Relaxed structures from a DFT study of the etch step (*O)SiF3 + FNO(g) → *ONO + SiF4(g) (FNO breaking the last Si-O back bond; once the site has reacted with 2 HF) on α-cristobalite SiO2(101) with 4.9 single silanols per nm²

They can include metastable forms, forms that only their symmetry keeps from distorting, and reference structures, such as a clean host or a free molecule. Many lattices were held, and may come from another functional. Learned potentials proposed many of the starting structures, and made any amorphous part.

A slab (17 H, 1 N, 64 O and 31 Si atoms), relaxed in r2SCAN+rVV10 with the first 40 atoms held:
113
Lattice="12.8567 0 0 -2.0524 12.6918 0 0 0 25" pbc="T T F"
H 7.08 2.814 6
H 3.353 5.987 6
H -0.375 9.16 6
H 8.755 12.333 6
H 1.73 0.184 6.474
H 10.859 3.357 6.474
H 7.132 6.53 6.474
H 3.405 9.703 6.474
O 5.86 1.102 7.332
O 2.133 4.275 7.332
O 11.262 7.448 7.332
O 7.535 10.621 7.332
Si 6.589 2.542 7.355
Si 2.862 5.715 7.355
Si -0.866 8.888 7.355
Si 8.264 12.061 7.355
Si 2.254 0.295 7.843
O 9.267 0.518 7.774
Si 11.383 3.467 7.843
O 5.539 3.691 7.774
Si 7.656 6.64 7.843
O 1.812 6.864 7.774
Si 3.929 9.813 7.843
O 10.941 10.037 7.774
O 0 2.816 7.898
O 9.129 5.989 7.898
O 5.402 9.162 7.898
O 1.675 12.335 7.898
Si 5.232 0.017 8.345
O 2.383 1.84 8.29
Si 1.505 3.19 8.345
O 11.512 5.013 8.29
Si 10.634 6.363 8.345
O 7.785 8.186 8.29
Si 6.907 9.536 8.345
O 4.058 11.358 8.29
O 7.806 2.577 8.414
O 4.078 5.75 8.414
O 0.351 8.923 8.414
O 9.481 12.096 8.414
Si 5.373 4.892 8.847
Si 9.106 1.721 8.852
O 10.409 2.673 8.87
O 6.68 5.843 8.864
Si 1.652 8.066 8.853
O 2.954 9.024 8.863
Si 10.777 11.237 8.85
O -0.773 12.188 8.865
O 1.543 3.874 9.803
O 10.677 7.018 9.819
O 6.944 10.152 9.832
O 5.28 0.601 9.853
O 5.144 4.289 10.324
O 10.533 10.676 10.343
O 8.924 1.155 10.373
O 1.468 7.498 10.352
H 5.411 11.971 10.935
O 0.136 2.204 11.21
Si 0.881 3.643 11.249
O 9.07 5.518 11.231
Si 4.531 0.441 11.282
Si 9.987 6.853 11.263
O 5.448 8.553 11.342
Si 6.232 9.964 11.274
O 1.65 11.736 11.27
O 3.522 1.693 11.486
O 5.175 11.191 11.456
O -0.163 4.828 11.577
O 9.036 8.12 11.562
Si 5.652 4.505 11.844
Si 9.48 1.522 11.859
Si 1.925 7.72 11.893
Si 11.038 10.893 11.865
O 7.132 3.871 12.012
O -0.376 10.195 12.046
O 10.92 0.858 12.116
O 9.603 3.106 12.129
O 5.774 6.073 12.194
O 3.388 7.095 12.153
O -1.631 12.462 12.21
Si 12.487 1.168 12.35
Si 8.633 4.394 12.299
O 2.023 9.291 12.269
O 2.037 3.68 12.382
O 11.125 6.775 12.406
Si 4.94 7.445 12.42
O 7.387 10.023 12.405
Si 1.148 10.643 12.35
O 5.558 0.546 12.525
H 4.193 12.56 12.603
Si 3.335 2.762 12.694
Si 8.723 9.181 12.747
O 4.632 3.723 12.826
Si -0.392 5.927 12.755
O 0.85 6.962 12.828
O 8.412 0.833 12.919
O 9.972 10.208 12.87
O -0.125 1.836 13.816
O 8.791 5.089 13.764
O 1.298 11.362 13.808
O 5.138 7.992 13.929
N 8.028 1.681 14.099
H 0.795 1.817 14.128
O 2.97 1.984 14.081
O 8.399 8.397 14.136
H 3.429 1.148 14.236
H -0.405 4.253 14.233
O -0.605 5.195 14.182
H 6.044 8.163 14.219
H 8.798 7.527 14.258
H 8.946 4.518 14.521
H 1.246 10.799 14.585
O 7.317 1.104 14.798

A slab (17 H, 1 N, 64 O and 31 Si atoms), relaxed in r2SCAN+rVV10 with the first 40 atoms held:
113
Lattice="12.8567 0 0 -2.0524 12.6918 0 0 0 25" pbc="T T F"
H 7.08 2.814 6
H 3.353 5.987 6
H -0.375 9.16 6
H 8.755 12.333 6
H 1.73 0.184 6.474
H 10.859 3.357 6.474
H 7.132 6.53 6.474
H 3.405 9.703 6.474
O 5.86 1.102 7.332
O 2.133 4.275 7.332
O 11.262 7.448 7.332
O 7.535 10.621 7.332
Si 6.589 2.542 7.355
Si 2.862 5.715 7.355
Si -0.866 8.888 7.355
Si 8.264 12.061 7.355
Si 2.254 0.294 7.843
O 9.266 0.518 7.774
Si 11.383 3.467 7.843
O 5.539 3.691 7.774
Si 7.656 6.64 7.843
O 1.812 6.864 7.774
Si 3.929 9.813 7.843
O 10.942 10.037 7.774
O 0 2.816 7.898
O 9.129 5.989 7.898
O 5.402 9.162 7.898
O 1.675 12.335 7.898
Si 5.232 0.017 8.345
O 2.383 1.84 8.29
Si 1.505 3.19 8.345
O 11.512 5.013 8.29
Si 10.634 6.363 8.345
O 7.785 8.186 8.29
Si 6.907 9.536 8.345
O 4.058 11.358 8.29
O 7.806 2.577 8.414
O 4.078 5.75 8.414
O 0.351 8.923 8.414
O 9.48 12.096 8.414
Si 9.106 1.719 8.847
Si 10.777 11.238 8.848
O 10.408 2.673 8.87
Si 5.379 4.892 8.852
O 6.679 5.85 8.862
Si 1.651 8.066 8.855
O 2.954 9.022 8.865
O -0.774 12.19 8.865
O 1.533 3.874 9.805
O 10.656 7.043 9.808
O 6.942 10.156 9.829
O 5.273 0.606 9.854
O 5.209 4.29 10.338
O 10.539 10.666 10.336
O 8.928 1.117 10.353
O 1.456 7.503 10.357
H 5.403 12.012 10.918
O 0.092 2.238 11.228
Si 0.858 3.664 11.249
O 9.067 5.528 11.224
Si 9.944 6.887 11.243
Si 4.519 0.486 11.286
O 5.415 8.595 11.349
Si 6.205 10 11.262
O 1.648 11.774 11.305
O 5.146 11.224 11.417
O 3.491 1.734 11.46
O -0.175 4.869 11.555
O 8.987 8.145 11.555
Si 9.486 1.508 11.831
Si 5.668 4.543 11.874
Si 1.911 7.734 11.897
Si 11.04 10.905 11.856
O 9.606 3.099 12.02
O 10.914 0.845 12.147
O -0.375 10.215 12.057
O 7.146 3.95 12.157
O 5.762 6.121 12.185
O 3.369 7.107 12.163
O -1.629 12.478 12.175
Si 8.684 4.399 12.321
O 2.012 9.304 12.268
Si 12.482 1.174 12.362
O 2.006 3.705 12.389
O 11.096 6.835 12.381
Si 4.918 7.479 12.424
O 7.362 10.075 12.394
Si 1.15 10.665 12.369
O 5.52 0.663 12.539
H 6.324 0.132 12.617
Si 3.32 2.797 12.679
Si -0.433 5.973 12.716
Si 8.693 9.224 12.733
O 4.604 3.772 12.816
O 0.833 6.97 12.838
O 8.367 0.829 12.854
O 9.961 10.227 12.854
O -0.102 1.804 13.836
O 8.972 4.955 13.821
O 1.302 11.354 13.838
O 5.106 8.023 13.936
H 0.824 1.781 14.127
O 2.963 2.015 14.066
H 9.9 4.952 14.103
O -0.807 5.231 14.121
O 8.347 8.468 14.132
H 6.009 8.199 14.232
N 8.514 0.912 14.335
H 3.485 1.226 14.259
H -0.339 4.417 14.341
H 8.814 7.652 14.342
H 1.313 10.772 14.602
O 9.423 1.543 14.685

A slab (17 H, 1 N, 64 O and 31 Si atoms), relaxed in r2SCAN+rVV10 with the first 40 atoms held:
113
Lattice="12.8567 0 0 -2.0524 12.6918 0 0 0 25" pbc="T T F"
H 7.08 2.814 6
H 3.353 5.987 6
H -0.375 9.16 6
H 8.755 12.333 6
H 1.73 0.184 6.474
H 10.859 3.357 6.474
H 7.132 6.53 6.474
H 3.405 9.703 6.474
O 5.86 1.102 7.332
O 2.133 4.275 7.332
O 11.262 7.448 7.332
O 7.535 10.621 7.332
Si 6.589 2.542 7.355
Si 2.862 5.715 7.355
Si -0.866 8.888 7.355
Si 8.264 12.061 7.355
Si 2.254 0.295 7.843
O 9.267 0.518 7.774
Si 11.383 3.467 7.843
O 5.539 3.691 7.774
Si 7.656 6.64 7.843
O 1.812 6.864 7.774
Si 3.929 9.813 7.843
O 10.941 10.037 7.774
O 0 2.816 7.898
O 9.129 5.989 7.898
O 5.402 9.162 7.898
O 1.675 12.335 7.898
Si 5.232 0.017 8.345
O 2.383 1.84 8.29
Si 1.505 3.19 8.345
O 11.512 5.013 8.29
Si 10.634 6.363 8.345
O 7.785 8.186 8.29
Si 6.907 9.536 8.345
O 4.058 11.358 8.29
O 7.806 2.577 8.414
O 4.078 5.75 8.414
O 0.351 8.923 8.414
O 9.481 12.096 8.414
Si 9.107 1.721 8.845
Si 10.778 11.238 8.849
O 10.407 2.676 8.868
Si 5.378 4.892 8.853
O 6.679 5.849 8.863
Si 1.651 8.066 8.855
O 2.954 9.021 8.864
O -0.773 12.191 8.864
O 1.518 3.857 9.811
O 10.645 7.027 9.815
O 6.94 10.154 9.83
O 5.29 0.604 9.858
O 8.921 1.122 10.344
O 5.196 4.295 10.34
O 10.55 10.669 10.341
O 1.452 7.503 10.356
H 5.282 11.925 10.954
O 0.027 2.234 11.225
Si 0.823 3.645 11.246
O 9.06 5.491 11.228
Si 9.931 6.856 11.247
Si 4.519 0.481 11.282
O 5.461 8.511 11.313
Si 6.2 9.947 11.252
O 1.673 11.756 11.299
O 3.441 1.696 11.431
O -0.193 4.864 11.549
O 5.099 11.119 11.452
O 8.967 8.111 11.559
Si 9.428 1.472 11.85
Si 5.639 4.509 11.885
Si 1.903 7.727 11.898
Si 11.031 10.914 11.867
O 9.567 3.062 12.066
O -0.373 10.259 12.09
O 10.859 0.821 12.183
O 7.119 3.916 12.156
O 3.363 7.102 12.162
O -1.671 12.488 12.194
Si 8.655 4.373 12.334
O 5.735 6.074 12.252
O 2.012 9.296 12.271
Si 12.425 1.177 12.371
O 1.969 3.667 12.389
O 11.08 6.819 12.389
Si 4.915 7.455 12.424
O 7.35 10.046 12.395
Si 1.163 10.665 12.382
H 6.459 0.636 12.569
O 5.487 0.668 12.558
Si 3.28 2.748 12.662
Si -0.444 5.961 12.718
Si 8.689 9.199 12.731
O 8.281 0.812 12.831
O 4.569 3.717 12.802
O 0.822 6.961 12.833
O 9.95 10.208 12.844
O -0.154 1.829 13.836
O 8.93 4.962 13.825
O 5.1 8.064 13.913
O 1.297 11.309 13.876
O 2.915 1.959 14.043
N 6.738 12.509 13.979
H 0.772 1.792 14.129
H 9.857 4.962 14.109
O -0.805 5.209 14.119
O 8.345 8.455 14.138
H 3.396 1.14 14.218
H 6.007 8.203 14.218
H -0.369 4.368 14.304
H 8.796 7.629 14.343
H 2.004 10.963 14.426
O 5.843 12.039 14.497

A slab (4 F, 17 H, 1 N, 64 O and 32 Si atoms), relaxed in r2SCAN+rVV10 with the first 40 atoms held:
118
Lattice="12.8567 0 0 -2.0524 12.6918 0 0 0 25" pbc="T T F"
H 7.08 2.814 6
H 3.353 5.987 6
H -0.375 9.16 6
H 8.755 12.333 6
H 1.73 0.184 6.474
H 10.859 3.357 6.474
H 7.132 6.53 6.474
H 3.405 9.703 6.474
O 5.86 1.102 7.332
O 2.133 4.275 7.332
O 11.262 7.448 7.332
O 7.535 10.621 7.332
Si 6.589 2.542 7.355
Si 2.862 5.715 7.355
Si -0.866 8.888 7.355
Si 8.264 12.061 7.355
Si 2.254 0.295 7.843
O 9.267 0.518 7.774
Si 11.383 3.467 7.843
O 5.539 3.691 7.774
Si 7.656 6.64 7.843
O 1.812 6.864 7.774
Si 3.929 9.813 7.843
O 10.941 10.037 7.774
O 0 2.816 7.898
O 9.129 5.989 7.898
O 5.402 9.162 7.898
O 1.675 12.335 7.898
Si 5.232 0.017 8.345
O 2.383 1.84 8.29
Si 1.505 3.19 8.345
O 11.512 5.013 8.29
Si 10.634 6.363 8.345
O 7.785 8.186 8.29
Si 6.907 9.536 8.345
O 4.058 11.358 8.29
O 7.806 2.577 8.414
O 4.078 5.75 8.414
O 0.351 8.923 8.414
O 9.481 12.096 8.414
Si 5.378 4.894 8.849
Si 9.106 1.72 8.853
O 10.409 2.672 8.87
O 6.68 5.85 8.862
Si 1.649 8.063 8.853
O 2.952 9.021 8.864
Si 10.778 11.237 8.853
O -0.776 12.193 8.863
O 1.54 3.871 9.805
O 10.672 7.06 9.799
O 6.955 10.153 9.829
O 5.244 0.603 9.859
O 5.204 4.303 10.34
O 1.447 7.469 10.34
O 10.548 10.679 10.35
O 8.921 1.135 10.369
H 5.552 12.059 10.883
O 0.097 2.234 11.223
Si 0.868 3.658 11.249
O 9.072 5.554 11.187
Si 9.96 6.904 11.231
O 1.538 11.742 11.205
Si 4.491 0.403 11.287
O 5.339 8.645 11.322
Si 6.213 9.997 11.255
O 5.236 11.299 11.394
O 9.008 8.161 11.549
O 3.582 1.706 11.598
O -0.16 4.862 11.567
Si 9.462 1.547 11.855
Si 5.681 4.591 11.862
Si 1.901 7.729 11.876
Si 11.009 10.918 11.884
O 9.617 3.141 12.016
O 7.157 3.99 12.134
O 5.776 6.175 12.149
O -0.425 10.214 12.145
O 10.892 0.883 12.161
O 3.356 7.101 12.156
O 2.001 9.312 12.174
O -1.664 12.489 12.212
Si 8.692 4.442 12.3
Si 1.115 10.653 12.343
Si 12.461 1.197 12.37
O 2.024 3.685 12.379
O 11.103 6.832 12.373
Si 4.896 7.51 12.405
O 7.333 10.008 12.408
H 4.169 12.282 12.367
O 5.541 0.278 12.521
Si 3.36 2.843 12.735
Si -0.428 5.974 12.72
O 4.63 3.834 12.829
O 0.83 6.979 12.836
Si 8.684 9.201 12.756
O 8.379 0.968 12.907
O 9.914 10.252 12.873
O -0.116 1.862 13.831
O 8.971 5.025 13.793
O 1.288 11.28 13.831
O 5.077 8.056 13.913
H 0.804 1.835 14.138
H 9.895 5.008 14.091
O -0.809 5.232 14.122
O 8.394 8.407 14.142
H 2.184 11.538 14.071
O 2.997 2.177 14.176
H 5.965 8.266 14.228
H -0.37 4.399 14.327
H 8.758 7.521 14.253
Si 7.82 1.006 14.401
H 3.665 1.63 14.601
F 6.704 2.098 14.577
F 7.828 11.495 14.798
F 5.134 12.32 14.797
N 9.289 12.029 15.039
F 8.958 1.389 15.416
O 9.711 11.585 15.983

A slab (4 F, 17 H, 1 N, 64 O and 32 Si atoms), relaxed in r2SCAN+rVV10 with the first 40 atoms held:
118
Lattice="12.8567 0 0 -2.0524 12.6918 0 0 0 25" pbc="T T F"
H 7.08 2.814 6
H 3.353 5.987 6
H -0.375 9.16 6
H 8.755 12.333 6
H 1.73 0.184 6.474
H 10.859 3.357 6.474
H 7.132 6.53 6.474
H 3.405 9.703 6.474
O 5.86 1.102 7.332
O 2.133 4.275 7.332
O 11.262 7.448 7.332
O 7.535 10.621 7.332
Si 6.589 2.542 7.355
Si 2.862 5.715 7.355
Si -0.866 8.888 7.355
Si 8.264 12.061 7.355
Si 2.254 0.295 7.843
O 9.267 0.518 7.774
Si 11.383 3.467 7.843
O 5.539 3.691 7.774
Si 7.656 6.64 7.843
O 1.812 6.864 7.774
Si 3.929 9.813 7.843
O 10.941 10.037 7.774
O 0 2.816 7.898
O 9.129 5.989 7.898
O 5.402 9.162 7.898
O 1.675 12.335 7.898
Si 5.232 0.017 8.345
O 2.383 1.84 8.29
Si 1.505 3.19 8.345
O 11.512 5.013 8.29
Si 10.634 6.363 8.345
O 7.785 8.186 8.29
Si 6.907 9.536 8.345
O 4.058 11.358 8.29
O 7.806 2.577 8.414
O 4.078 5.75 8.414
O 0.351 8.923 8.414
O 9.481 12.096 8.414
Si 5.375 4.893 8.838
Si 9.102 1.717 8.862
O 10.407 2.669 8.868
O 6.677 5.848 8.863
Si 1.652 8.064 8.85
O 2.953 9.023 8.861
Si 10.779 11.238 8.852
O -0.776 12.193 8.861
O 5.26 0.62 9.849
O 1.524 3.861 9.813
O 10.685 7.034 9.811
O 6.97 10.141 9.84
O 5.151 4.279 10.308
O 1.488 7.463 10.337
O 8.894 1.147 10.38
O 10.557 10.68 10.35
H 5.555 12.079 10.981
Si 4.463 0.439 11.249
O 0.057 2.257 11.244
O 9.055 5.56 11.215
O 1.528 11.769 11.16
Si 0.859 3.665 11.268
Si 9.99 6.875 11.252
O 5.354 8.636 11.326
Si 6.213 9.997 11.255
O 5.234 11.281 11.429
O 3.537 1.737 11.521
O 9.041 8.155 11.538
O -0.143 4.889 11.595
Si 5.67 4.54 11.813
Si 9.428 1.547 11.879
Si 1.919 7.769 11.871
Si 11.03 10.941 11.879
O 9.613 3.143 12.033
O 7.138 3.904 12.01
O 10.86 0.853 12.136
O 5.785 6.129 12.098
O 2.029 9.357 12.121
O -0.408 10.231 12.143
O 3.373 7.143 12.206
O -1.665 12.513 12.194
Si 8.647 4.419 12.281
Si 1.133 10.689 12.316
Si 12.42 1.199 12.369
O 2.014 3.659 12.4
O 11.111 6.8 12.409
Si 4.934 7.472 12.384
O 7.339 9.992 12.435
O 5.458 0.367 12.528
H 4.131 12.412 12.488
Si 3.359 2.823 12.719
Si 8.731 9.196 12.726
O 4.634 3.816 12.812
Si -0.377 5.993 12.769
O 0.829 7.067 12.825
O 8.368 0.949 12.938
O 9.922 10.274 12.86
O 8.831 5.092 13.75
O -0.236 1.838 13.85
O 1.342 11.321 13.791
O 5.288 7.979 13.895
H 2.11 11.9 13.883
O 8.429 8.428 14.136
H 0.658 1.844 14.216
O 3.103 2.111 14.155
O -0.482 5.306 14.225
H 6.17 7.713 14.187
H 12.084 4.39 14.278
H 8.963 7.649 14.334
F 5.183 12.098 14.381
Si 7.927 1.084 14.509
H 8.742 4.448 14.468
H 3.881 1.814 14.639
N 6.653 10.891 14.739
F 8.552 2.59 14.753
F 6.456 1.522 14.949
O 6.245 10.107 15.379
F 8.9 0.431 15.625

A slab (4 F, 17 H, 1 N, 64 O and 32 Si atoms), relaxed in r2SCAN+rVV10 with the first 40 atoms held:
118
Lattice="12.8567 0 0 -2.0524 12.6918 0 0 0 25" pbc="T T F"
H 7.08 2.814 6
H 3.353 5.987 6
H -0.375 9.16 6
H 8.755 12.333 6
H 1.73 0.184 6.474
H 10.859 3.357 6.474
H 7.132 6.53 6.474
H 3.405 9.703 6.474
O 5.86 1.102 7.332
O 2.133 4.275 7.332
O 11.262 7.448 7.332
O 7.535 10.621 7.332
Si 6.589 2.542 7.355
Si 2.862 5.715 7.355
Si -0.866 8.888 7.355
Si 8.264 12.061 7.355
Si 2.254 0.295 7.843
O 9.267 0.518 7.774
Si 11.383 3.467 7.843
O 5.539 3.691 7.774
Si 7.656 6.64 7.843
O 1.812 6.864 7.774
Si 3.929 9.813 7.843
O 10.941 10.037 7.774
O 0 2.816 7.898
O 9.129 5.989 7.898
O 5.402 9.162 7.898
O 1.675 12.335 7.898
Si 5.232 0.017 8.345
O 2.383 1.84 8.29
Si 1.505 3.19 8.345
O 11.512 5.013 8.29
Si 10.634 6.363 8.345
O 7.785 8.186 8.29
Si 6.907 9.536 8.345
O 4.058 11.358 8.29
O 7.806 2.577 8.414
O 4.078 5.75 8.414
O 0.351 8.923 8.414
O 9.481 12.096 8.414
Si 5.369 4.894 8.84
Si 9.101 1.717 8.863
O 10.406 2.666 8.875
O 6.683 5.837 8.863
Si 1.652 8.065 8.856
O 2.954 9.024 8.859
Si 10.781 11.237 8.852
O -0.774 12.195 8.864
O 5.256 0.666 9.824
O 1.533 3.849 9.821
O 10.65 7.011 9.827
O 7.085 10.113 9.828
O 5.077 4.326 10.313
O 8.875 1.1 10.371
O 1.482 7.506 10.358
O 10.588 10.674 10.352
H 5.811 12.072 10.582
O 5.391 11.393 11.14
Si 6.329 10.054 11.247
Si 4.675 0.516 11.323
O 0.044 2.296 11.277
Si 0.899 3.676 11.294
Si 10.046 6.865 11.315
O 9.225 5.482 11.395
O 5.411 8.757 11.403
O 1.764 11.851 11.395
O -0.073 4.918 11.638
O 9.062 8.117 11.63
O 3.844 1.801 11.76
O 7.117 3.971 11.838
Si 5.666 4.661 11.781
Si 9.381 1.403 11.912
Si 1.991 7.794 11.877
Si -1.742 10.955 11.861
H 4.526 12.282 11.901
O 5.88 6.246 12.011
O 10.868 0.791 12.102
O 3.45 7.151 12.111
O -0.288 10.312 12.083
O 9.489 2.989 12.155
O 2.115 9.375 12.169
O -1.625 12.537 12.158
O 6.028 0.376 12.267
Si 8.601 4.332 12.335
Si 12.418 1.192 12.353
O 2.063 3.618 12.407
O 11.229 6.886 12.41
Si 4.985 7.539 12.401
O 7.467 10.129 12.395
Si 1.243 10.709 12.437
Si -0.291 6.044 12.797
Si 8.79 9.247 12.755
Si 3.462 2.945 12.857
O 4.635 4.059 12.865
O 0.947 7.072 12.869
O 10.043 10.265 12.869
O 8.458 0.624 12.998
F 6.764 2.194 13.838
O 12.544 1.766 13.868
O 8.663 4.874 13.867
O 5.184 7.96 13.943
F 4.886 11.606 13.91
Si 6.858 0.563 13.974
O 1.312 11.235 13.954
H 0.574 1.901 14.228
H 6.066 8.206 14.246
O 8.413 8.591 14.193
O 3.191 2.297 14.308
O -0.434 5.376 14.261
H 2.1 11.682 14.295
H 11.86 4.602 14.354
N 7.379 12.164 14.395
H 8.2 4.327 14.513
H 8.953 7.865 14.523
F 5.347 0.501 14.7
H 3.904 1.751 14.677
O 8.342 12.579 14.72
F 7.771 0.614 15.367

A slab (4 F, 17 H, 1 N, 64 O and 32 Si atoms), relaxed in r2SCAN+rVV10 with the first 40 atoms held:
118
Lattice="12.8567 0 0 -2.0524 12.6918 0 0 0 25" pbc="T T F"
H 7.08 2.814 6
H 3.353 5.987 6
H -0.375 9.16 6
H 8.755 12.333 6
H 1.73 0.184 6.474
H 10.859 3.357 6.474
H 7.132 6.53 6.474
H 3.405 9.703 6.474
O 5.86 1.102 7.332
O 2.133 4.275 7.332
O 11.262 7.448 7.332
O 7.535 10.621 7.332
Si 6.589 2.542 7.355
Si 2.862 5.715 7.355
Si -0.866 8.888 7.355
Si 8.264 12.061 7.355
Si 2.254 0.295 7.843
O 9.267 0.518 7.774
Si 11.383 3.467 7.843
O 5.539 3.691 7.774
Si 7.656 6.64 7.843
O 1.812 6.864 7.774
Si 3.929 9.813 7.843
O 10.941 10.037 7.774
O 0 2.816 7.898
O 9.129 5.989 7.898
O 5.402 9.162 7.898
O 1.675 12.335 7.898
Si 5.232 0.017 8.345
O 2.383 1.84 8.29
Si 1.505 3.19 8.345
O 11.512 5.013 8.29
Si 10.634 6.363 8.345
O 7.785 8.186 8.29
Si 6.907 9.536 8.345
O 4.058 11.358 8.29
O 7.806 2.577 8.414
O 4.078 5.75 8.414
O 0.351 8.923 8.414
O 9.481 12.096 8.414
Si 9.104 1.719 8.847
Si 10.779 11.238 8.85
O 10.408 2.67 8.871
Si 5.378 4.892 8.854
O 6.679 5.849 8.862
Si 1.65 8.063 8.853
O 2.953 9.021 8.864
O -0.775 12.193 8.863
O 1.547 3.908 9.784
O 10.657 7.043 9.809
O 6.946 10.153 9.831
O 5.249 0.608 9.856
O 5.21 4.295 10.345
O 1.457 7.478 10.345
O 10.555 10.676 10.344
O 8.913 1.117 10.356
H 5.442 12 10.874
O 0.174 2.23 11.188
Si 0.888 3.681 11.229
O 9.079 5.534 11.236
Si 4.505 0.437 11.292
Si 9.959 6.89 11.25
Si 6.218 9.992 11.266
O 1.628 11.728 11.26
O 5.419 8.592 11.352
O 5.181 11.241 11.415
O 3.509 1.693 11.548
O -0.178 4.85 11.555
O 9.011 8.154 11.568
Si 9.534 1.509 11.808
Si 5.69 4.536 11.877
Si 1.925 7.706 11.882
Si 11.056 10.912 11.866
O 10.976 0.849 12.045
O 9.637 3.099 11.998
O 7.169 3.937 12.137
O 3.384 7.078 12.141
O -0.375 10.201 12.09
O 5.784 6.114 12.2
O 2.041 9.281 12.221
O -1.58 12.482 12.183
Si 12.533 1.184 12.323
O 2.052 3.751 12.346
Si 8.704 4.389 12.32
O 11.115 6.834 12.383
Si 4.925 7.467 12.422
O 7.365 10.064 12.403
Si 1.159 10.628 12.36
O 5.55 0.506 12.527
H 4.248 12.583 12.509
Si 3.328 2.819 12.707
Si -0.422 5.959 12.717
Si 8.709 9.233 12.744
O 4.644 3.751 12.83
O 0.853 6.945 12.831
O 8.496 0.812 12.912
O 9.958 10.258 12.858
O -0.101 1.851 13.789
O 8.989 4.916 13.828
O 5.088 8.024 13.931
O 1.294 11.242 13.859
H 0.818 1.846 14.106
O 2.875 2.145 14.118
H 9.919 4.932 14.105
O -0.795 5.208 14.117
O 8.37 8.485 14.147
H 5.983 8.211 14.241
N 8.839 0.836 14.34
H -0.379 4.354 14.291
H 2.131 11.094 14.308
H 8.879 7.707 14.394
H 3.392 1.435 14.514
O 9.779 1.47 14.605
F 6.428 1.92 14.894
F 4.354 11.972 14.868
Si 6.091 0.6 15.648
F 4.539 0.592 15.913
F 6.838 0.572 17.016

A slab (4 F, 17 H, 1 N, 64 O and 32 Si atoms), relaxed in r2SCAN+rVV10 with the first 40 atoms held:
118
Lattice="12.8567 0 0 -2.0524 12.6918 0 0 0 25" pbc="T T F"
H 7.08 2.814 6
H 3.353 5.987 6
H -0.375 9.16 6
H 8.755 12.333 6
H 1.73 0.184 6.474
H 10.859 3.357 6.474
H 7.132 6.53 6.474
H 3.405 9.703 6.474
O 5.86 1.102 7.332
O 2.133 4.275 7.332
O 11.262 7.448 7.332
O 7.535 10.621 7.332
Si 6.589 2.542 7.355
Si 2.862 5.715 7.355
Si -0.866 8.888 7.355
Si 8.264 12.061 7.355
Si 2.254 0.295 7.843
O 9.267 0.518 7.774
Si 11.383 3.467 7.843
O 5.539 3.691 7.774
Si 7.656 6.64 7.843
O 1.812 6.864 7.774
Si 3.929 9.813 7.843
O 10.941 10.037 7.774
O 0 2.816 7.898
O 9.129 5.989 7.898
O 5.402 9.162 7.898
O 1.675 12.335 7.898
Si 5.232 0.017 8.345
O 2.383 1.84 8.29
Si 1.505 3.19 8.345
O 11.512 5.013 8.29
Si 10.634 6.363 8.345
O 7.785 8.186 8.29
Si 6.907 9.536 8.345
O 4.058 11.358 8.29
O 7.806 2.577 8.414
O 4.078 5.75 8.414
O 0.351 8.923 8.414
O 9.481 12.096 8.414
Si 9.1 1.72 8.844
Si 5.38 4.893 8.849
O 10.408 2.665 8.87
O 6.678 5.853 8.86
Si 1.65 8.063 8.854
O 2.953 9.021 8.864
Si 10.779 11.239 8.855
O -0.775 12.192 8.863
O 1.559 3.842 9.819
O 10.68 7.057 9.8
O 6.97 10.145 9.833
O 5.253 0.607 9.857
O 8.848 1.129 10.343
O 5.215 4.293 10.333
O 1.453 7.476 10.345
O 10.556 10.699 10.364
H 5.557 12.055 10.877
O 0.08 2.223 11.224
O 9.104 5.517 11.182
Si 9.979 6.875 11.234
O 1.537 11.742 11.174
Si 4.494 0.406 11.279
Si 0.899 3.622 11.272
O 5.359 8.644 11.332
Si 6.232 9.995 11.262
O 5.256 11.295 11.399
O 3.585 1.695 11.61
O -0.115 4.847 11.571
O 9.015 8.127 11.556
Si 9.439 1.507 11.812
Si 5.688 4.581 11.858
Si 1.905 7.731 11.883
Si 11.004 10.926 11.903
O 10.863 0.79 11.989
O 9.619 3.095 12.016
O 7.167 3.981 12.129
O 5.788 6.169 12.129
O 3.367 7.118 12.161
O 1.99 9.317 12.186
O -0.423 10.227 12.169
Si 12.393 1.185 12.34
Si 8.708 4.409 12.296
Si 1.122 10.669 12.319
O -1.683 12.491 12.277
O 2.031 3.614 12.422
O 11.125 6.808 12.371
Si 4.913 7.501 12.407
O 7.356 10.011 12.421
H 4.156 12.232 12.355
O 5.531 0.23 12.521
Si -0.403 5.948 12.723
Si 3.396 2.805 12.795
O 4.634 3.843 12.82
O 0.839 6.977 12.844
Si 8.698 9.173 12.753
O 8.393 0.915 12.89
O 9.924 10.224 12.885
O 12.515 1.906 13.786
O 9 5 13.784
O 1.32 11.332 13.8
O 5.114 8.034 13.918
H 2.062 11.95 13.889
H 9.925 4.979 14.077
O -0.778 5.192 14.118
O 8.392 8.383 14.141
H 8.73 7.485 14.241
H 6.015 8.196 14.226
O 3.336 2.142 14.255
H -0.405 4.31 14.256
Si 7.856 0.926 14.392
H 0.172 1.433 14.47
H 2.594 1.597 14.561
F 6.82 2.069 14.641
F 5.154 12.23 14.731
N -0.754 11.566 15.18
F 1.344 0.596 15.362
F 9.053 1.143 15.386
O -0.428 11.104 16.132
